Simulation summary

According to SOGGA, RaAs2O6 (P-31m) (+0.8% uniaxial strain along [1-100]) (remark: doubtful) has a directionally averaged hole effective mass (harmonic mean) of 2.106 m₀. At the GW (G0W0@r2SCAN) level, gold(III) chloride (P21/c) shows a calculated E_g^dir of 3.716 eV. According to r²SCAN, strontium scandium ruthenium oxide (Sr2ScRuO6) (P4/mmm) has a calculated electronic band gap of 0.0 eV. At the AM05 level, intermetallic Fe4Al (I4/m) (remark: doubtful: it includes the strain energy of another functional's geometry) shows a formation energy from the elements of -0.1 eV atom⁻¹. According to GGA-PBEsol, MnFe8Pd3 (Pmmm) has a density of electronic states g(E) within roughly 0.4 eV on either side of the Fermi level of 0.929 states/eV per atom, a spin polarization ratio near the Fermi energy of -44.42 %, a G_Hill of 67.13 GPa, a Young's modulus (Voigt–Reuss–Hill average) of 180.1 GPa, a highest spin magnetic moment among all atomic sites of 3.384 μ_B and a ν_H of 0.341. At the HSE06 level, barium strontium scandium oxide (BaSrSc4O8) (F-43m) shows an average volume per atom of 15 Å^3/atom. According to N12, Nb10Mo (C2/m) (at 6 GPa) has a density of electronic states g(E) within roughly 0.4 eV on either side of the Fermi level of 1.291 states/eV per atom. At the r2SCANh level, copper chromium selenide (Cu2CrSe4) (I-42m) (+2% strain along [001], no Poisson relaxation) shows a calculated electronic band gap of 0.8 eV. At the HSE06 level, AgAlTe2 (I-42d) shows a unit-cell edge length a of 6.380 angstrom, a unit-cell edge length c of 12.10 angstrom, a mass density of 5.260 g/cc, a ⟨d_NN⟩ of 2.675 angstrom, a minimum first-shell coordination distance d_min of Al of 2.630 angstrom and a d_max from Al to its first coordination shell of 2.630 angstrom. In experiments on it, a = 6.296, c = 11.83 Å (chalcopyrite). According to r²SCAN, trimanganese silicide (Fm-3m) has a net magnetic moment μ of 1.8 μ_B/atom. At the GGA-PBEsol level, ZnHgSSe (P3m1) (remark: doubtful: the gap is so narrow that the bands may be inverted) shows a directionally averaged hole effective mass (harmonic mean) of 0.104 m₀. At the MACE-MPA-0 (machine-learned potential) level, ZrSi3C4 (Amm2) (remark: without LO-TO splitting) shows a highest phonon wavenumber at q = 0 (without LO–TO splitting) of 758 cm⁻¹. According to optB86b-vdW, nickel beryllium zinc sulfide (NiBeZn2S4) (I-42m) (remark: doubtful: it includes the strain energy of another functional's geometry) has a formation energy from the elements of -0.8 eV atom⁻¹. According to GGA-PBEsol, yttrium gold zinc germanide (YAuZn2Ge) (I4mm) has an average volume per atom of 18 Å^3/atom. According to r²SCAN, titanium scandium bromide (TiScBr6) (R-3) has a spin polarization ratio near the Fermi energy of 100 % and a highest spin magnetic moment among all atomic sites of 0.932 μ_B. According to HSE06, LaYO3 (R-3) (+1.5% biaxial strain in the (11-20) plane) has an effective mass of electrons of 0.52 m₀.